First-principles data

RhAgRbKF6 (F-43m, cubic)
functional: WC
conduction-band effective mass: 0.93 m_e

Ni2SrAs2 (I4/mmm, tetragonal), (100)-plane biaxial strain: +3%
functional: PBEsol+DMFT
largest long-lived d-shell local moment in the paramagnetic state: 0.070 μB
highest instantaneous on-site magnetic moment of the d electrons: 0.977 μB
mass enhancement m*/m: 1.271

In3P2Sb (I-4m2, tetragonal)
functional: PET-OMAD-S (machine-learned potential)
lowest q = 0 optical phonon frequency ν_opt (minus sign if imaginary): 43.88 cm^-1
direction-averaged lattice contribution to the thermal conductivity at 300 K: 11.40 W/mK
lattice thermal conductivity perpendicular to the c axis at 300 K: 13.11 W/mK
mean κ_lat of the monoisotopic crystal at T = 300 K: 11.45 W/mK

palmierite (PbK2S2O8)
functional: HSE06 hybrid DFT
computed band-gap energy: 6.00 eV